DFT results

r2SCAN+rVV10 run on a shorted capacitor of polar (Pca21) Hf0.5Zr0.5O2 (001) between Mo(110) electrodes, 8 cation planes thick, ordered alloy, bcc Mo strained to fit the film, abrupt single-domain model, polarization counted from cubic fluorite, with 1/2 N added for each outermost cation at its top interface, at the top electrode (remark: this method missed its lab check; includes any change in the interface's bonding) finished: ΔφBn on switching P from pointing toward the electrode to pointing away from it = -0.27 eV, effective screening length = -0.021 angstrom
PBEsol with a finer k-mesh on r2SCAN+rVV10 geometries run on a shorted capacitor of polar (Pca21) Hf0.5Zr0.5O2 (001) between Si-ended CoSi2(001) electrodes, 8 cation planes thick, ordered alloy, fluorite-type CoSi2 strained to fit the film, abrupt single-domain model, polarization counted from cubic fluorite, with 1/2 F added for each outermost cation at its top interface, at the top electrode (remark: the same calculation in r2SCAN+rVV10 missed its lab check; the electrode is strained by up to 5.1%; an electrode reconstructed; includes any change in the interface's bonding) finished: ΔφBn on switching P from pointing toward the electrode to pointing away from it = -0.01 eV
RPBE on r2SCAN+rVV10 geometries run on a shorted capacitor of wurtzite ZnO (0001) between W-ended WN(0001) electrodes, 8 cation planes thick, NiAs-type WN strained to fit the film, single domain (remark: the same calculation in r2SCAN+rVV10 missed its lab check; an interface reacted; carriers spilled into the film in r2SCAN+rVV10, so barriers and fields reflect a pinned band edge, not the interface; includes any change in the interface's bonding) finished: ΔφBn on switching P from pointing toward the electrode to pointing away from it = 1.46 eV
RPBE on r2SCAN+rVV10 geometries run on shorted thin-film capacitor of wurtzite-structured ZnO(0001) with N-terminated HfN(111) as top and bottom electrodes, 8 cation planes thick, rock-salt HfN strained to fit the film, abrupt single-domain model (remark: the same calculation in r2SCAN+rVV10 missed its lab check; an electrode reconstructed; sensitive to the k-mesh; carriers spilled into the film in r2SCAN+rVV10, so barriers and fields reflect a pinned band edge, not the interface; includes any change in the interface's bonding) finished: ΔφBn on switching P from pointing toward the electrode to pointing away from it = -0.87 eV
r2SCAN+rVV10 run on t-PbZr₀.₅Ti₀.₅O₃(001) (space group P4mm) between VN(001) electrodes in short circuit, 17 cation planes thick, ending in PbO, ordered alloy, rock-salt VN strained to fit the film, abrupt single-domain model (remark: this method missed its lab check; carriers spilled into the film in r2SCAN+rVV10, so barriers and fields reflect a pinned band edge, not the interface; includes any change in the interface's bonding) finished: ΔφBn on switching P from pointing toward the electrode to pointing away from it = -0.76 eV, effective screening length = -0.037 angstrom
r2SCAN+rVV10 run on shorted MIM capacitor with a wurtzite AlN(0001) dielectric and Pt(111) electrodes, 8 cation planes thick, fcc Pt strained to fit the film, abrupt single-domain model, with 1/3 H added for each outermost cation at its top interface, at the bottom electrode (remark: this method missed its lab check; an electrode reconstructed; includes any change in the interface's bonding) finished: ΔφBn on switching P from pointing toward the electrode to pointing away from it = 0.01 eV, effective screening length = 0.000 angstrom
RPBE on r2SCAN+rVV10 geometries run on a shorted capacitor of wurtzite Al0.67Sc0.33N (0001) between Mo(110) electrodes, 8 cation planes thick, ordered alloy with zigzag chains of the rarer cation, bcc Mo strained to fit the film, single domain, with In in place of all the outermost cations at its top interface, at the bottom electrode (remark: the same calculation in r2SCAN+rVV10 missed its lab check; an interface reacted; includes any change in the interface's bonding) finished: ΔφBn on switching P from pointing toward the electrode to pointing away from it = -0.45 eV
PBEsol on r2SCAN+rVV10 geometries run on shorted thin-film capacitor of wurtzite-structured Al₀.₇₅Y₀.₂₅N(0001) with N-terminated ZrN(111) as top and bottom electrodes, 8 cation planes thick, ordered alloy with zigzag chains of the rarer cation, rock-salt ZrN strained to fit the film, single domain (remark: the same calculation in r2SCAN+rVV10 missed its lab check; an electrode reconstructed; an interface reacted; includes any change in the interface's bonding) finished: ΔφBn on switching P from pointing toward the electrode to pointing away from it = 0.75 eV
RPBE on r2SCAN+rVV10 geometries run on a shorted capacitor of polar (Pca21) ZrO2 (001) between Ti-ended TiN(111) electrodes, 8 cation planes thick, rock-salt TiN strained to fit the film, abrupt single-domain model, polarization counted from cubic fluorite, with 1/2 O added for each outermost cation at its top interface, at the bottom electrode (remark: the same calculation in r2SCAN+rVV10 missed its lab check; a band edge is near the Fermi level in r2SCAN+rVV10, so carriers may spill into the film; electrons in the film probably pin an interface's barrier; includes any change in the interface's bonding) finished: ΔφBn on switching P from pointing toward the electrode to pointing away from it = 0.59 eV
r2SCAN+rVV10 run on (001)-oriented polar orthorhombic Hf₀.₅Zr₀.₅O₂ (space group Pca2_1) between short-circuited tantalum-terminated TaN(111) electrodes, 8 cation planes thick, ordered alloy, rock-salt TaN strained to fit the film, abrupt single-domain model, polarization counted from cubic fluorite, with 1 O added for each outermost cation at its top interface, at the bottom electrode (remark: this method missed its lab check; an electrode reconstructed; includes any change in the interface's bonding) finished: ΔφBn on switching P from pointing toward the electrode to pointing away from it = -0.78 eV, effective screening length = -0.060 angstrom
LDA on r2SCAN+rVV10 geometries run on (001)-oriented polar orthorhombic Hf₀.₅Zr₀.₅O₂ (space group Pca2_1) between short-circuited titanium-terminated TiN(111) electrodes, 8 cation planes thick, ordered alloy, rock-salt TiN strained to fit the film, abrupt single-domain model, polarization counted from cubic fluorite, with Pt in place of the metal of the electrode's first plane at its top interface, at the top electrode (remark: the same calculation in r2SCAN+rVV10 missed its lab check; an electrode reconstructed; includes any change in the interface's bonding) finished: ΔφBn on switching P from pointing toward the electrode to pointing away from it = -0.18 eV
PBEsol with a finer k-mesh on r2SCAN+rVV10 geometries run on a shorted capacitor of polar (Pca21) HfO2 (001) between Ti-ended TiN(111) electrodes, 8 cation planes thick, rock-salt TiN strained to fit the film, abrupt single-domain model, polarization counted from cubic fluorite, with 1 O added for each outermost cation at its top interface, at the bottom electrode (remark: the same calculation in r2SCAN+rVV10 missed its lab check; includes any change in the interface's bonding) finished: ΔφBn on switching P from pointing toward the electrode to pointing away from it = -0.18 eV
PBEsol on r2SCAN+rVV10 geometries run on shorted thin-film capacitor of wurtzite-structured Zn₀.₆₇Mg₀.₃₃O(0001) with Al-terminated RuAl(001) as top and bottom electrodes, 8 cation planes thick, ordered alloy with zigzag chains of the rarer cation, CsCl-type RuAl strained to fit the film, abrupt single-domain model (remark: the same calculation in r2SCAN+rVV10 missed its lab check; the electrode is strained by up to 5.9%; sensitive to the k-mesh; carriers spilled into the film in r2SCAN+rVV10, so barriers and fields reflect a pinned band edge, not the interface; includes any change in the interface's bonding) finished: ΔφBn on switching P from pointing toward the electrode to pointing away from it = 0.31 eV
TASK on r2SCAN+rVV10 geometries run on W/o-Hf₀.₅Zr₀.₅O₂/W stack in short circuit ((001)-oriented Pca2_1 film, (111)-oriented metal), 8 cation planes thick, ordered alloy, bcc W strained to fit the film, abrupt single-domain model, polarization counted from cubic fluorite (remark: the same calculation in r2SCAN+rVV10 missed its lab check; the electrode is strained by up to 6.7%; includes any change in the interface's bonding) finished: ΔφBn on switching P from pointing toward the electrode to pointing away from it = -1.01 eV
PBEsol on r2SCAN+rVV10 geometries run on Ru/o-Hf₀.₅Zr₀.₅O₂/Ru stack in short circuit ((111)-oriented Pca2_1 film, (0001)-oriented metal), 6 cation planes thick, ordered alloy, hcp Ru strained to fit the film, abrupt single-domain model, polarization counted from cubic fluorite, with In in place of all the outermost cations and 1/2 O removed for each outermost cation at its top interface, at the top electrode (remark: the same calculation in r2SCAN+rVV10 missed its lab check; includes any change in the interface's bonding) finished: ΔφBn on switching P from pointing toward the electrode to pointing away from it = -0.20 eV
r2SCAN+rVV10 run on shorted thin-film capacitor of wurtzite-structured Al₀.₈₆Sc₀.₁₄N(0001) with N-terminated NbN(111) as top and bottom electrodes, 8 cation planes thick, ordered alloy with zigzag chains of the rarer cation, rock-salt NbN strained to fit the film, single domain (remark: this method missed its lab check; an electrode reconstructed; an interface reacted; includes any change in the interface's bonding) finished: ΔφBn on switching P from pointing toward the electrode to pointing away from it = 0.58 eV, effective screening length = 0.022 angstrom
spin-polarized r2SCAN+rVV10 on geometries relaxed without spin run on shorted MIM capacitor with a wurtzite Al₀.₆₇Sc₀.₃₃N(0001) dielectric and Pt(111) electrodes, 8 cation planes thick, ordered alloy with zigzag chains of the rarer cation, fcc Pt strained to fit the film, abrupt single-domain model, with Ru in place of the metal of the electrode's first plane at its top interface, at the bottom electrode (remark: the same calculation in r2SCAN+rVV10 missed its lab check; an electrode reconstructed; includes any change in the interface's bonding) finished: ΔφBn on switching P from pointing toward the electrode to pointing away from it = -0.42 eV
LDA on r2SCAN+rVV10 geometries run on shorted thin-film capacitor of wurtzite-structured Zn₀.₆₇Mg₀.₃₃O(0001) with V-terminated VN(111) as top and bottom electrodes, 8 cation planes thick, ordered alloy with zigzag chains of the rarer cation, rock-salt VN strained to fit the film, single domain (remark: the same calculation in r2SCAN+rVV10 missed its lab check; an electrode reconstructed; an interface reacted; carriers spilled into the film in r2SCAN+rVV10, so barriers and fields reflect a pinned band edge, not the interface; includes any change in the interface's bonding) finished: ΔφBn on switching P from pointing toward the electrode to pointing away from it = -1.31 eV
PBEsol on r2SCAN+rVV10 geometries run on a shorted capacitor of polar (Pca21) ZrO2 (001) between W(110) electrodes, 8 cation planes thick, bcc W strained to fit the film, abrupt single-domain model, polarization counted from cubic fluorite, with 1/2 O removed and 1/2 N added for each outermost cation at its top interface, at the top electrode (remark: the same calculation in r2SCAN+rVV10 missed its lab check; includes any change in the interface's bonding) finished: ΔφBn on switching P from pointing toward the electrode to pointing away from it = 0.10 eV
TASK on r2SCAN+rVV10 geometries run on W/o-HfO₂/W stack in short circuit ((001)-oriented Pca2_1 film, (110)-oriented metal), 8 cation planes thick, bcc W strained to fit the film, abrupt single-domain model, polarization counted from cubic fluorite, with 1 O removed for each outermost cation at its top interface, at the bottom electrode (remark: the same calculation in r2SCAN+rVV10 missed its lab check; includes any change in the interface's bonding) finished: ΔφBn on switching P from pointing toward the electrode to pointing away from it = -0.81 eV
LDA on r2SCAN+rVV10 geometries run on (001)-oriented polar orthorhombic Hf₀.₅Zr₀.₅O₂ (space group Pca2_1) between short-circuited oxygen-terminated RuO₂(100) electrodes, 8 cation planes thick, ordered alloy, rutile RuO2 strained to fit the film, abrupt single-domain model, polarization counted from cubic fluorite, with 1/2 H added for each outermost cation at its top interface, at the top electrode (remark: the same calculation in r2SCAN+rVV10 missed its lab check; an electrode reconstructed; sensitive to spin; includes any change in the interface's bonding) finished: ΔφBn on switching P from pointing toward the electrode to pointing away from it = 0.75 eV
TASK on r2SCAN+rVV10 geometries run on Rh(001)/P4mm-PbZr₀.₅Ti₀.₅O₃(001)/Rh(001) junction in short circuit, 17 cation planes thick, ending in PbO, ordered alloy, fcc Rh strained to fit the film, single domain (remark: the same calculation in r2SCAN+rVV10 missed its lab check; the electrode is strained by up to 6.0%; an interface reacted; includes any change in the interface's bonding) finished: ΔφBn on switching P from pointing toward the electrode to pointing away from it = -0.06 eV
PBEsol on r2SCAN+rVV10 geometries run on shorted capacitor of polar (Pca21) Hf0.5Zr0.5O2 (001) on Ti-ended TiN(111) and under RuAl(110), 8 cation planes thick, ordered alloy, rock-salt TiN and CsCl-type RuAl strained to fit the film, abrupt single-domain model, polarization counted from cubic fluorite, at the bottom electrode (remark: the same calculation in r2SCAN+rVV10 missed its lab check; includes any change in the interface's bonding) finished: ΔφBn on switching P from pointing toward the electrode to pointing away from it = 0.55 eV
r2SCAN+rVV10 run on shorted capacitor of polar (Pca21) Hf0.5Zr0.5O2 (001) on Ti-ended TiN(111) and under Ta(110), 8 cation planes thick, ordered alloy, rock-salt TiN and bcc Ta strained to fit the film, abrupt single-domain model, polarization counted from cubic fluorite, at the bottom electrode (remark: this method missed its lab check; includes any change in the interface's bonding) finished: ΔφBn on switching P from pointing toward the electrode to pointing away from it = 0.60 eV, effective screening length = 0.049 angstrom
PBEsol with a finer k-mesh on r2SCAN+rVV10 geometries run on Re/o-HfO₂/Re stack in short circuit ((001)-oriented Pca2_1 film, (0001)-oriented metal), 8 cation planes thick, hcp Re strained to fit the film, abrupt single-domain model, polarization counted from cubic fluorite (remark: the same calculation in r2SCAN+rVV10 missed its lab check; the electrode is strained by up to 5.3%; includes any change in the interface's bonding) finished: ΔφBn on switching P from pointing toward the electrode to pointing away from it = -1.25 eV
TASK on r2SCAN+rVV10 geometries run on a shorted capacitor of wurtzite Al0.67Sc0.33N (0001) between Ti-ended TiN(111) electrodes, 8 cation planes thick, ordered alloy with zigzag chains of the rarer cation, rock-salt TiN strained to fit the film, abrupt single-domain model, with Ru in place of the metal of the electrode's first plane at its top interface, at the top electrode (remark: the same calculation in r2SCAN+rVV10 missed its lab check; the electrode is strained by up to 5.6%; an electrode reconstructed; includes any change in the interface's bonding) finished: ΔφBn on switching P from pointing toward the electrode to pointing away from it = -0.05 eV
r2SCAN+rVV10 run on shorted thin-film capacitor of wurtzite-structured ZnO(0001) with N-terminated TiN(111) as top and bottom electrodes, 8 cation planes thick, rock-salt TiN strained to fit the film, single domain (remark: this method missed its lab check; an electrode reconstructed; an interface reacted; includes any change in the interface's bonding) finished: ΔφBn on switching P from pointing toward the electrode to pointing away from it = 0.32 eV, effective screening length = 0.017 angstrom
RPBE on r2SCAN+rVV10 geometries run on (001)-oriented polar orthorhombic ZrO₂ (space group Pca2_1) between short-circuited tantalum-terminated TaN(111) electrodes, 8 cation planes thick, rock-salt TaN strained to fit the film, abrupt single-domain model, polarization counted from cubic fluorite (remark: the same calculation in r2SCAN+rVV10 missed its lab check; an electrode reconstructed; includes any change in the interface's bonding) finished: ΔφBn on switching P from pointing toward the electrode to pointing away from it = -0.72 eV
PBEsol with a finer k-mesh on r2SCAN+rVV10 geometries run on Ru/o-HfO₂/Ru stack in short circuit ((111)-oriented Pca2_1 film, (0001)-oriented metal), 6 cation planes thick, hcp Ru strained to fit the film, abrupt single-domain model, polarization counted from cubic fluorite, with 1/2 H added for each outermost cation at its top interface, at the top electrode (remark: the same calculation in r2SCAN+rVV10 missed its lab check; includes any change in the interface's bonding) finished: ΔφBn on switching P from pointing toward the electrode to pointing away from it = 0.02 eV
RPBE on r2SCAN+rVV10 geometries run on a shorted capacitor of tetragonal (P4mm) PbZr0.5Ti0.5O3 (001) between Pt(001) electrodes, 16 cation planes thick, ending in (Zr,Ti)O2 below and PbO above, ordered alloy, fcc Pt strained to fit the film, abrupt single-domain model, at the bottom electrode (remark: the same calculation in r2SCAN+rVV10 missed its lab check; includes any change in the interface's bonding) finished: ΔφBn on switching P from pointing toward the electrode to pointing away from it = 0.52 eV
PBEsol with a finer k-mesh on r2SCAN+rVV10 geometries run on a shorted capacitor of tetragonal (P4mm) BaTiO3 (001) between Pt(001) electrodes, 17 cation planes thick, ending in BaO, fcc Pt strained to fit the film, abrupt single-domain model, with Pb in place of all the outermost cations at its top interface, at the bottom electrode (remark: the same calculation in r2SCAN+rVV10 missed its lab check; includes any change in the interface's bonding) finished: ΔφBn on switching P from pointing toward the electrode to pointing away from it = -0.46 eV
PBEsol on r2SCAN+rVV10 geometries run on shorted capacitor of wurtzite Al0.67Sc0.33N (0001) on Pt(111) and under W-ended WN(0001), 8 cation planes thick, ordered alloy with zigzag chains of the rarer cation, fcc Pt and NiAs-type WN strained to fit the film, abrupt single-domain model, at the top electrode (remark: the same calculation in r2SCAN+rVV10 missed its lab check; includes any change in the interface's bonding) finished: ΔφBn on switching P from pointing toward the electrode to pointing away from it = -0.66 eV